{"compound": "Mg4PdHg2", "space_group": "R-3m", "method": "HSE06", "lowest zone-center optical phonon frequency (negative if imaginary) [cm-1]": 44.73}
{"compound": "In₃Se", "space_group": "Imm2", "method": "LDA", "remark": "doubtful: it includes the strain energy of another functional's geometry", "formation enthalpy [eV/atom]": -0.16}
{"compound": "Ag₄Al₃GaTe₈", "space_group": "Cm", "method": "HSE06", "remark": "doubtful", "computed E_gap [eV]": 0.36}
{"compound": "MnSTe", "space_group": "F4̄3m", "method": "HSE06", "elastic tensor component C44 [GPa]": 52.24, "Poisson's ratio νH in the Hill approximation": 0.244, "longitudinal acoustic velocity (polycrystalline average) [km/s]": 4.599, "polycrystalline transverse sound velocity [km/s]": 2.677, "Debye temperature from elastic constants [K]": 333.6}
{"compound": "Ag₂In", "space_group": "C2/m", "method": "PBEsol", "formation enthalpy [eV/atom]": -0.04}
{"compound": "ScPt₂Co", "space_group": "P4/mmm", "method": "HSE06", "remark": "doubtful: it includes the strain energy of another functional's geometry", "formation enthalpy [eV/atom]": -1.04}
{"compound": "MnFe₂PtNi₂", "space_group": "P4mm", "system": "-1% biaxial strain parallel to (001)", "method": "PBEsol", "remark": "doubtful", "cell length a [Å]": 2.591, "cell parameter along the c axis [Å]": 10.56, "volumetric mass density [g/cm3]": 11.22, "mean distance to the closest neighbouring atom [Å]": 2.499, "shortest center-to-vertex distance in the Pt coordination polyhedron [Å]": 2.591, "distance from platinum to the furthest atom in its first coordination sphere [Å]": 2.665}
{"compound": "Ba₂Ag₂Pd₂Sb₃", "space_group": "I4̄m2", "method": "vdW-DF2", "formation enthalpy [eV/atom]": -0.62}
{"compound": "SbCuTe2", "space_group": "P21/m", "method": "HSE06", "computed E_gap [eV]": 0.51}
{"compound": "NbWIrCu", "space_group": "Pmm2", "method": "MS2", "remark": "doubtful: it includes the strain energy of another functional's geometry", "formation enthalpy [eV/atom]": -0.11}
{"compound": "Rb3CoH6", "space_group": "Fm-3m", "system": "+2.4% biaxial strain in the (111) plane", "method": "optB86b-vdW", "atomic volume [Å^3/atom]": 15.6}
{"compound": "W₄Ge₃Si₅", "space_group": "Cm", "method": "r2SCAN", "cell length a [Å]": 7.938, "lattice parameter b [Å]": 4.604, "cell parameter along the c axis [Å]": 9.217, "volumetric mass density [g/cm3]": 10.78, "mean distance to the closest neighbouring atom [Å]": 2.605, "β angle of the conventional unit cell [degrees]": 90.00}
{"compound": "Lu₂RhCuGe₄", "space_group": "Amm2", "system": "[010] axis strained uniaxially by -3%", "method": "MACE-MPA-0 (machine-learned potential)", "atomic volume [Å^3/atom]": 18.3}
{"compound": "BiNbO₄", "space_group": "I4₁/a", "system": "fixed BiVO₄ cell", "method": "HSE06+BSE", "EB of the lowest-lying direct exciton [eV]": 0.381, "first bright exciton energy EX [eV]": 3.769, "589 nm refractive index with excitonic contributions included": 2.541}
{"compound": "Ca₄Al₂Ge₂AsP", "space_group": "Pm", "system": "fixed Sr₄Al₂Ge₂AsP cell", "method": "mTASK", "median of the optical transition energies [eV]": 3.739}
{"compound": "PtRh4", "space_group": "I4/m", "method": "HSE06", "B0 [GPa]": 290}
{"compound": "Ta₂VSnSe₈", "space_group": "P3m1", "system": "[112̄0] axis strained uniaxially by -1%", "method": "PBEsol+DMFT", "largest long-lived d-shell local moment in the paramagnetic state [μ_B]": 1.241, "maximum equal-time d-shell moment [μ_B]": 2.143, "quasi-particle mass in units of the bare band mass": 1.732}
{"compound": "MnCo₂Ge", "space_group": "Fm3̄m", "system": "+1.6% biaxial strain parallel to (001)", "experimental value": "unstrained MnCo2Ge (L21, Fm-3m): ordered moment 3.6 μB (for Mn)", "method": "PBEsol", "electronic density of states near the Fermi level (within about 0.2 eV) [states/eV per atom]": 0.326, "avg. Fermi velocity vF [10⁵ m/s]": 4.972, "spin polarisation of the electronic states near the Fermi level [%]": 95.58, "largest atomic spin magnetic moment [μ_B]": 3.010, "strain energy [meV per atom]": 4.738, "mean in-plane stress (negative in compression) [GPa]": 4.232}
{"compound": "SiH8", "space_group": "I-4m2", "system": "at 2 GPa", "method": "vdW-DF-C09", "remark": "doubtful", "conduction-band effective mass [m0]": 0.61}
{"compound": "SrFe2O4", "space_group": "Imma", "method": "HSE06", "magnetization M [μB per atom]": 0.00}
{"compound": "NaGaTe₂", "space_group": "Cccm", "method": "HSE06", "formation enthalpy [eV/atom]": -0.64}
{"compound": "COS", "space_group": "R3m", "method": "HSE06+D3", "B0 [GPa]": 5}
{"compound": "VPd₃", "space_group": "P6₃/mmc", "system": "(0001) plane strained biaxially by +1.5%, remaining dimensions unchanged", "method": "r2SCAN", "remark": "doubtful", "local orbital moment on the most magnetic species [μ_B]": 0.011, "strain energy [meV per atom]": 7.226, "mean in-plane stress (negative in compression) [GPa]": 4.633}
{"compound": "I₂Br", "space_group": "C2", "system": "[100] axis strained uniaxially by +1%", "method": "HSE06+D3", "remark": "doubtful: it relaxed to a cell whose proportions differ from the given one's by over 8%", "computed minimum direct energy gap [eV]": 2.557, "mh* (harmonic average over directions) [m0]": 1.510, "strain energy [meV per atom]": -0.018, "uniaxial stress (+ tensile, − compressive) [GPa]": 0.019}
{"compound": "Sr₂Ca₂MgCdP₄", "space_group": "Cm", "method": "r2SCAN", "cell length a [Å]": 16.70, "lattice parameter b [Å]": 4.273, "cell parameter along the c axis [Å]": 7.011, "volumetric mass density [g/cm3]": 3.426, "mean distance to the closest neighbouring atom [Å]": 2.748, "β angle of the conventional unit cell [degrees]": 90.18}
{"compound": "TaCu₂", "space_group": "I4/mmm", "method": "MS2", "electronic density of states near the Fermi level (within about 0.2 eV) [states/eV per atom]": 0.788, "avg. Fermi velocity vF [10⁵ m/s]": 5.453}
{"compound": "Ga₃N₂Sb", "space_group": "R32", "method": "r2SCAN", "mh* (harmonic average over directions) [m0]": 1.810}
{"compound": "Nb₂BiS₆", "space_group": "C2/m", "method": "OFR2", "remark": "doubtful: it includes the strain energy of another functional's geometry", "formation enthalpy [eV/atom]": -0.76}
{"compound": "LaBi", "space_group": "P4/mmm", "method": "PBEsol", "atomic volume [Å^3/atom]": 30.9}
{"compound": "PdZn₈", "space_group": "I4/mmm", "method": "PBEsol", "atomic volume [Å^3/atom]": 13.8}
{"compound": "Sc₂Pd₂Pb", "space_group": "P4/mbm", "system": "-1.5% biaxial strain parallel to (110)", "method": "r2SCAN", "atomic volume [Å^3/atom]": 19.2}
{"compound": "ZrVS₂", "space_group": "Pmma", "method": "HSE06", "computed E_gap [eV]": 0.00}